Crystal  Space group  Case  Theory  Result
WTi3Mo2C6  C2/m  -  optB88-vdW  average DOS within approximately ±0.4 eV of the Fermi level 0.345 states/eV per atom
Ti<sub>3</sub>VO<sub>6</sub>  Pm, monoclinic  hafnium incorporated on the titanium sublattice (site 2 of 3), 1-in-9 replacement  DFT (PBEsol)  average DOS within approximately ±0.4 eV of the Fermi level 0.472 states/eV per atom; spin polarisation near the Fermi level -3.78 %; net magnetic moment of the simulation cell (spin only) 2.68 μB; maximum site-projected spin moment 1.458 μB
Ta8Au  C2/m  -  DFT (r2SCAN)  average DOS within approximately ±0.4 eV of the Fermi level 0.786 states/eV per atom
Al<sub>8</sub>C<sub>3</sub>N<sub>4</sub>  R-3m, rhombohedral  bromine incorporated on the carbon sublattice (4-fold site), 1-in-9 replacement  DFT (PBEsol)  average DOS within approximately ±0.4 eV of the Fermi level 0.150 states/eV per atom